DFT results

crystal; symmetry; case; theory; remark; result; experiment
ordered Sr₀.₅Ca₀.₅TiO₃(100) surface; I-42m, no. 121; d_slab = 5.4 Å; PBEsol; -; calculated minimum direct energy gap 3.305 eV; -
Sc2O3; P-3m1; (11-20) surface, 10.1 Å film; PBE; -; CBM depth below vacuum 1.5 eV; -
ordered Sn₀.₅Si₀.₅Ge₂Pb; Amm2, no. 38; -; PET-MAD-S 1.6 (machine-learned potential); -; enthalpy of formation 0.2 eV atom⁻¹; -
RhNiAl₂; P4/mmm, no. 123; -; PBE; -; bulk modulus B0 176 GPa; -
ordered Si₀.₅Ge₀.₅(001) surface; C2/c, no. 15; 5.6 Å thick hydrogen-passivated film; LDA; -; calculated E_gap 2.1 eV; Si0.5Ge0.5 (alloy, amorphous): optical gap = 1.45 eV (film, hydrogenated a-Si,Ge:H, about 50 at.% Ge, glow discharge, Tauc plot)
TiTaNi₄; F-43m, no. 216; neutral missing Ti atom (VTi), 24-atom simulation cell, with respect to the elemental phases; SevenNet-l3i5 (machine-learned potential); -; E_f 2.3 eV; -
ordered W₀.₅Mo₀.₅Se₁.₅Te₀.₅; P3m1, no. 156; neutral antisite Se on the Te sublattice (SeTe), 24 atoms per supercell; LDA; -; "calculated widest gap in the density of states around EF 0.642 eV; calculated energy gap between occupied and unoccupied states 0.642 eV"; -
TaMo₃Se₈; -; freestanding sheet; r²SCAN; -; "cell parameter a 3.369 Å; b lattice parameter 11.66 Å; out-of-plane distance between the outermost atoms 3.329 Å"; -
Mg3ZnO4; R-3m; (11-20) surface, 7.5 Å film; HSEsol; -; CBM depth below vacuum 2.7 eV; -
CdTeMoO₆; P-42₁m, no. 113; freestanding sheet, 2 layers thick; PBE+D3(BJ); -; CBM depth below vacuum 4.9 eV; -
Al3As2Sb; I-4m2; neutral Sb vacancy, 30-atom cell, from the pure elements; LAK; doubtful: it includes the strain energy of another functional's geometry; E_f 2.8 eV; -
SbNi₂AlO₆; R3, no. 146; Sn atom occupying an Al lattice site (SnAl), 1/4 substitution; LDA; doubtful: it includes the strain energy of another functional's geometry; ΔE_sub 5.0 eV; -